compound	space group	method	result
MgIn2Sn	P4/mmm	r²SCAN	electrons per atom (filled shells, In 5s) 1.3; band centre from the Fermi level (filled shells, In 5s) -4.91 eV; electrons per atom (filled shells, In 5p) 2.1; band centre from the Fermi level (filled shells, In 5p) -3.70 eV; electrons per atom (filled shells, Sn 5s) 1.6; band centre from the Fermi level (filled shells, Sn 5s) -6.75 eV
ZnMo6Te6	C2	r²SCAN+rVV10	electrons per atom (filled shells, Te 5p) 4.4; band centre from the Fermi level (filled shells, Te 5p) -3.54 eV
BaCaZnO3	Cmcm	r²SCAN	electrons per atom (filled shells, Ba 5p) 5.9; band centre from the valence band top (filled shells, Ba 5p) -11.14 eV; electrons per atom (filled shells, Zn 3d) 9.9; band centre from the valence band top (filled shells, Zn 3d) -5.15 eV; electrons per atom (filled shells, O 2p) 5.4; band centre from the valence band top (filled shells, O 2p) -1.43 eV
Mg2In6Ga	C2/m	r²SCAN	electrons per atom (filled shells, Ga 4p) 2.4; band centre from the Fermi level (filled shells, Ga 4p) -3.07 eV
Sc4AuZn3	P4/mmm	r²SCAN	electrons per atom (filled shells, Sc 3d) 2.1; band centre from the Fermi level (filled shells, Sc 3d) -1.75 eV; electrons per atom (filled shells, Au 5d) 9.6; band centre from the Fermi level (filled shells, Au 5d) -5.24 eV; electrons per atom (filled shells, Zn 3d) 9.9; band centre from the Fermi level (filled shells, Zn 3d) -7.27 eV
Hf3Zr4	P63/m	r²SCAN	electrons per atom (filled shells, Hf 5d) 3.0; band centre from the Fermi level (filled shells, Hf 5d) -1.69 eV; electrons per atom (filled shells, Zr 4d) 3.1; band centre from the Fermi level (filled shells, Zr 4d) -1.61 eV
Y3Ni7As4	C2/m	r²SCAN	electrons per atom (filled shells, As 4p) 3.9; band centre from the Fermi level (filled shells, As 4p) -4.36 eV
Pb12Ta9O20F29	I4/m	r²SCAN	electrons per atom (filled shells, Pb 6s) 1.9; band centre from the valence band top (filled shells, Pb 6s) -4.95 eV; electrons per atom (filled shells, Pb 6p) 0.7; band centre from the valence band top (filled shells, Pb 6p) -3.69 eV; electrons per atom (filled shells, Ta 5d) 2.3; band centre from the valence band top (filled shells, Ta 5d) -3.96 eV
Pb4La3BiO14	C2	r²SCAN	electrons per atom (filled shells, O 2p) 4.9; band centre from the valence band top (filled shells, O 2p) -1.84 eV
LiPbBiBr6	P-31c	r²SCAN+rVV10	electrons per atom (filled shells, Br 4p) 5.4; band centre from the valence band top (filled shells, Br 4p) -1.84 eV
CuNiInF6	P-31c	r²SCAN+U	electrons per atom (filled shells, Cu 3d) 9.7; band centre from the Fermi level (filled shells, Cu 3d) -0.39 eV; electrons per atom (filled shells, Ni 3d) 8.2; band centre from the Fermi level (filled shells, Ni 3d) -5.30 eV; electrons per atom (filled shells, In 5s) 0.5; band centre from the Fermi level (filled shells, In 5s) -9.00 eV
Cs3NpF7	Cm	r²SCAN+U	electrons per atom (filled shells, F 2p) 5.6; band centre from the valence band top (filled shells, F 2p) -3.18 eV